When Ni_Zr in monoclinic zirconium(IV) oxide (in its lowest form at each charge) is calculated with HSE06 hybrid DFT (remark: the supercell may bias an open shell's anisotropy; not checked against measurements), the transition level above the valence band top at a hydrostatic volume change of -1.5% (-1/-2) is 1.492 eV, the transition level above the valence band top at a hydrostatic volume change of +1.5% (-1/-2) is 1.367 eV, the transition level above the valence band top at -2% biaxial strain in the (001) plane (-1/-2) is 1.726 eV, the transition level above the valence band top at +2% biaxial strain in the (001) plane (-1/-2) is 1.255 eV, the transition level above the valence band top at -1% strain under uniaxial stress along [100] (-1/-2) is 1.479 eV and the transition level above the valence band top at +1% strain under uniaxial stress along [100] (-1/-2) is 1.366 eV.
We ran harmonic transition-state theory on optB88-vdW//rev-vdW-DF2 on the reaction Pt(cod)* → Pt(cyclo[CH2CH2CHCHCH2CHCHCH])* + H* on Si-terminated PtSi(011) (axes b < a < c) (cod: 1,5-cyclooctadiene) (remark: the same calculation in rev-vdW-DF2 missed its lab check on barriers) and found that its log10 of the forward rate constant in s⁻¹ (200 °C) is 2.2, its log10 of the forward rate constant in s⁻¹ (300 °C) is 3.9, its log10 of the forward rate constant in s⁻¹ (400 °C) is 5.2 and its log10 of the backward rate constant in s⁻¹ (300 °C, per site at unit coverages) is -1.1.
When an adlayer of Me-amd on Rh(111) (1.57 nm² cell, Me-amd: N,N'-dimethylacetamidinate) is calculated with rev-vdW-DF2, the work function (0.6 per nm²) is 4.47 eV, the mean Bader charge per adsorbate (0.6 per nm²) is -0.21 e, the work function (1.3 per nm²) is 3.85 eV, the mean Bader charge per adsorbate (1.3 per nm²) is -0.27 e, the work function (1.9 per nm²) is 3.41 eV and the mean Bader charge per adsorbate (1.9 per nm²) is -0.31 e.
We ran r2SCAN+rVV10 on aniline adsorbed on Cl-covered α-cristobalite SiO2(101) (Cl coverage 4.9 nm⁻²) (1.63 nm² cell) (remark: not checked against measurements) and found that its molecular adsorption energy (negative if bound) is -0.42 eV.
We ran LAK on r2SCAN geometries on an O atom (bonded to 3 Ga and 1 Zn; 2.89 Å from the defect) at an O vacancy holding two H (charge +2; as one H on metal and a hydroxyl; the missing O was bonded to 1 Ga and 3 Zn; nearest metals Ga at 1.7 Å, Zn at 2.1 Å, Zn at 2.2 Å, Zn at 2.7 Å and Ga at 3.0 Å) in In-Ga-Zn oxide (amorphous, 1:3:2 metal atomic ratio) (remark: such values missed their lab check; a learned potential made the glass; includes a lasting rearrangement of the glass; the sign means little, as η is near 1) and found that its quadrupole coupling C_Q of ¹⁷O is -2.74 MHz.
We ran HSE06 hybrid DFT on interstitial chlorine in low-density amorphous InGaZnO4 (4.75 g/cm³) (mean over sites, Fermi level at the conduction band minimum, against ½Cl2) (remark: a learned potential made the glass; not checked against measurements) and found that its formation energy (charge -1) is -1.87 eV.
When the gas-phase reaction CH3CH(CH3)NCH2 → CH3CHCH2 + CH2NH is calculated with rev-vdW-DF2//PBE0-D3(BJ) (remark: not checked against measurements), the reaction enthalpy at 298 K is 93.4 kJ/mol.
When the initial uptake of tetrakis(dimethylamido)molybdenum after the inhibitor (dimethylamino)trimethylsilane (100 Pa; a full layer wherever it stays) on bare Mo(110) versus amorphous SiO2 with 4.1 OH per nm² (precursor at 10 Pa) is calculated with transition-state theory on rev-vdW-DF2//r2SCAN+rVV10 (no better than guessing on published processes) (remark: this method missed its lab check on sticking probabilities; first steps on ideal surfaces, not a film's selectivity; one patch of a glass that a learned potential made; the slab has a lower form; this approach missed its lab check on selectivity; uptake on Mo(110) may be too high; uptake on SiO2 is rough), the log10 of the uptake rate on Mo(110) over that on SiO2 (150 °C) is 18.6 and the log10 of the uptake rate on Mo(110) over that on SiO2 (250 °C) is 15.0.
We ran RPBE//r2SCAN+rVV10 on the etch step *Co + *Br → CoBr(g) (the Co is an adatom, and takes Br from the terrace) on Co(0001) + 1.2 Br nm⁻² (terrace) (0.84 nm² cell) (remark: not checked against measurements; the open-shell product is less sure) and found that its reaction energy (to the separated products) is 2.89 eV.
When an N atom (in C3H9AlNO; bonded to 2 H and Al) of the adsorbed product of the step N-AlMe(OiPr)* + NH3 → N-Al(NH2)(OiPr)* + CH4 (earlier: AlMe2(OiPr) monomer binds at N-H and loses Me as CH4) on (0001) surface of β-Si3N4 with NH2 and NH coverages of 6.0 and 6.0 nm⁻² (coverage 0.67 per nm²) is calculated with r2SCAN ΔSCF on r2SCAN+rVV10 geometries (remark: not checked against measurements; the product may have lower forms), the core-level N 1s binding-energy shift (relative to N bonded to 3 H in gaseous NH3) is -4.04 eV, the initial-state part of the N 1s shift (relative to N bonded to 3 H in gaseous NH3) is -1.72 eV and the final-state (screening) part of the N 1s shift (relative to N bonded to 3 H in gaseous NH3) is -2.32 eV.
When randomly located hydrogen interstitial defects (H_i) in Ta (elemental tantalum) (Im-3m, No. 229) (12.0 per 100 lattice sites) is calculated with LDA on PBEsol geometries, the density of states at the Fermi level is 1.0 states/(eV atom).
When a tetragonal MoSi2(112) slab with one atom of its terminating Si plane replaced by N (N relaxes off the site) is calculated with r2SCAN+rVV10 on rescaled rev-vdW-DF2 geometries (remark: the same calculation in rev-vdW-DF2 missed its lab check on pure metals), the substitution energy (N taken from gaseous NH3 minus 3/2 H2, Si returned to solid Si) is 2.00 eV and the segregation energy (from the like site 4.4 Å deep, negative if this site is favored) is -2.16 eV.